First-principles data

r2SCAN+rVV10 gives Fm-3m TaN(100) on Fm-3m MgO(100) a shortest interatomic distance across the interface of 2.44 Å and an interfacial dipole of 0.804 eV.
r2SCAN+rVV10 gives a NiAl(110)/SnO2(110) stack, coincidence cell 2 (remark: this method failed a lab check: work of separation) a separation work of 1.62 J/m².
r2SCAN+rVV10 with HSE06 band edges gives Fe(110) on a CaMgC2O6(10-11) substrate (remark: this method failed a lab check: a barrier's change between two metals on one substrate) an Ec − EF at the interface of 2.33 eV and an EF − Ev at the interface of 4.87 eV.
DFT-r2SCAN gives YNiAl (space group P-62m) an atomic volume of 18.1 A^3/atom.
r2SCAN+rVV10 gives an In(110)/BaS(100) stack a shortest interatomic distance across the interface of 2.66 Å and an interfacial dipole of 1.38 eV.
r2SCAN+rVV10 with HSE06 band edges predicts that ZnSe(110) on BaO(100), coincidence cell 2 has a VBO (ZnSe relative to BaO) of 0.670 eV and a CBO (ZnSe relative to BaO) of -0.215 eV.
r2SCAN+rVV10 with HSE06 band edges gives t-HfO2(001) on Zr3GeO8(001) a VBO (HfO2 relative to Zr3GeO8) of 0.0407 eV and a CBO (HfO2 relative to Zr3GeO8) of 0.630 eV.
DFT-r2SCAN gives C2 Ta3 (space group P-3m1, No. 164) a ρ_calc of 14.78 g/cm^3, an energy relative to competing phases of 16 meV atom⁻¹, a crystal binding energy relative to isolated atoms of 8.51 eV/atom and a density of states at the Fermi level of 0.38 per eV per atom.
r2SCAN with HSE06 band edges predicts that a film of Dy on BAs(001) (remark: this method failed a lab check: a barrier's change between two contacts on one III–V crystal; this method failed a lab check: a barrier's change between two nitrides or other such compounds on Si or Ge; 4f levels left out) has an Ec − EF at the interface of 0.905 eV and an EF − Ev at the interface of 0.856 eV.
r2SCAN+rVV10 with HSE06 band edges predicts that P21/m Pt6Si5(001) on Fm-3m Ar(111) (remark: this method failed a lab check: a barrier's change between two metals on one substrate) has an Ec − EF at the interface of 4.25 eV and an EF − Ev at the interface of 6.16 eV.
r2SCAN+rVV10 with HSE06 band edges gives NiGe(101) on a CdF2(111) substrate (remark: this method failed a lab check: a barrier's change between two metals on one substrate) an Ec − EF at the interface of 0.427 eV and an EF − Ev at the interface of 4.80 eV.
r2SCAN+rVV10 predicts that TiN(110) (rock salt structure) covered by Re(0001) has an ideal work of separation (W_sep) of 4.03 J/m², an adhesion energy Wad (capped at twice the metal's surface energy) of 4.03 J/m², a wetting angle θ of 75.2 deg and an interlayer distance at the interface of 2.03 Å.